Simulation summary

According to HISS, a (11-20)-cut slab of SrAlSiH (approximately 8 Å thick, with Br on the outermost H sites) has a theoretical band gap of 1.22 eV. According to DFT (LDA), Rb2TiBrCl5 (No. 107) (remark: doubtful: it includes the strain energy of another functional's geometry) has an energy of formation of -1.97 eV per atom. According to DFT-HSE06, the (001) surface of BaAu2SiSe4 (I222) (4.1 Å film) has a theoretical smallest direct gap of 2.863 eV. According to r2SCAN+SOC, a neutral Si-on-Se antisite defect (site 2 of 2) in Y4SiSe3 (No. 139) (32 atoms per supercell) has a density of states within about 0.4 eV of the Fermi level of 0.283 states/eV per atom. At the PBEsol+DMFT level, V4C2PS (No. 187) shows a largest lasting moment of a d shell in the paramagnet of 0.214 μB and a largest instantaneous moment of a d shell of 1.804 μB. According to DFT-HSE06, neutral interstitial O in Sr2CoZnO2Se2 (No. 8) (pure-element reservoirs, 32-atom supercell) (remark: doubtful: it includes the strain energy of another functional's geometry) has a defect formation energy of -0.19 eV. According to DFT-HSE06, the (110) surface of Hf2Pd3Ag (P4mm) (9.7 Å film) has a density of states within about 0.2 eV of the Fermi level of 0.481 states/eV per atom. At the DFT-HSE06 level, the (11-20) RbSnInCl6 surface (No. 149) (slab thickness = 3.5 Å) shows a surface energy of 0.09 J/m². According to DFT-r2SCAN, HfPtPdCu (No. 119) has an energy of formation of -0.80 eV per atom. According to DD-RSH-CAM, CsAlCl4 (No. 62) has a theoretical widest gap near the Fermi level of 9.497 eV and a theoretical gap between filled and empty levels of 9.497 eV. At the AM05 level, Sc-site Hf in ScIn2N3 (No. 164) (substituted fraction x = 1/4) (remark: doubtful: it includes the strain energy of another functional's geometry) shows a substitution energy of 0.80 eV. At the vdW-DF2 level, a neutral missing Co atom in double perovskite Ba2CoReO6 (pure-element reservoirs, 40-atom supercell) (remark: not the ground state; doubtful: it includes the strain energy of another functional's geometry) shows a defect formation energy of 0.59 eV. At the DFT-HSE06 level, a (001)-cut slab of Pd2AuCu2 (approximately 9 Å in thickness, {110}-oriented in the parent tetragonal frame, zinc in place of the outermost palladium) shows a work function of 4.02 eV. At the HSE12s level, the (10-11) surface of BaZn2Sb2 (P-3m1) (10.5 Å film) (remark: doubtful: this k-mesh is coarse for a metal) shows an electron affinity of 3.15 eV. At the DFT-r2SCAN level, the (10-11) La3Y2 surface (No. 166) (slab thickness = 9.3 Å) shows a work function of 3.07 eV. According to SevenNet-0 (machine-learned potential), Zr2N2O (I4/mmm) has a bulk modulus of 132 GPa. According to rVV10, Ag-site Mg in AgNCO (No. 11) (substituted fraction x = 1/8) (remark: doubtful: it relaxed to a cell whose proportions differ from the given one's by over 8%) has a substitution energy of -2.17 eV. According to DFT-HSE06, P substituting for Se (next to 2 Mg and 2 Zn) in Mg3Zn3S4Se2 (Cm) (1 in 6) has a theoretical widest gap near the Fermi level of 1.612 eV, a theoretical gap between filled and empty levels of 1.337 eV, a net spin moment of the cell of 1 μB and a largest spin moment on one atom of 0.433 μB. At the DFT-PBEsol level, a neutral missing In atom in Pt3In (No. 194) (24-atom supercell, In-rich conditions) shows a defect formation energy of 3.28 eV. According to DFT-HSE06, ZrCrGe (P-62m) has a theoretical band gap of 0.00 eV. According to DFT-PBEsol, Sc substituting for Al (site 1 of 2) in D022 TiAl3 (I4/mmm) (1 in 27) has a density of states within about 0.4 eV of the Fermi level of 0.508 states/eV per atom. At the rev-vdW-DF2 level, the (11-20) TiZnGa surface (No. 187) (slab thickness = 4.2 Å) shows a density of states within about 0.2 eV of the Fermi level of 1.292 states/eV per atom. According to DFT-r2SCAN, the (1 0 0) Sr2Ti2Bi2OF2 surface (No. 139) (slab thickness = 8.1 Å) has a density of states within about 0.2 eV of the Fermi level of 0.365 states/eV per atom. At the DFT-HSE06 level, a (110)-cut slab of Zr5In3 (~8 Å thick ({101} of the parent tetragonal lattice)) shows a theoretical band gap of 0.00 eV. According to r2SCAN0, Si substituting for Sn in cubic BaSnO3 (Pm-3m) (25% Si) has a theoretical widest gap near the Fermi level of 3.616 eV and a theoretical gap between filled and empty levels of 3.616 eV. In the lab, undoped BaSnO3 (perovskite, Pm-3m) shows a band gap of 3.0 eV (approximate). According to DFT-r2SCAN, La2Ag4InGa3 (P-4m2) has a density of states within about 0.4 eV of the Fermi level of 0.546 states/eV per atom. At the r2SCAN+SOC level, Y4CSeS2 (P2/m) shows a density of states within about 0.4 eV of the Fermi level of 0.275 states/eV per atom. According to PBEsol+DMFT, a two-dimensional (2D) nanosheet of CdMn2Br6 (No. 162) (thickness 1 layer) has a largest lasting moment of a d shell in the paramagnet of 4.870 μB and a largest instantaneous moment of a d shell of 4.883 μB. According to DFT-PBEsol, the (10-10) surface of Y3AsS2 (P-3m1) (13.6 Å film) has a work function of 3.42 eV. At the DFT-HSE06 level, Ca3Al4Sn2 (No. 157) shows a density of states within about 0.4 eV of the Fermi level of 0.284 states/eV per atom. At the DFT (LDA) level, the (11-20) surface of AlGaN2 (P3m1) (4.7 Å film) shows an electron affinity of 4.15 eV. At the HSEsol level, a neutral missing Si atom in Ru5Si3 (No. 193) (32 atoms per supercell) shows a density of states within about 0.4 eV of the Fermi level of 0.471 states/eV per atom.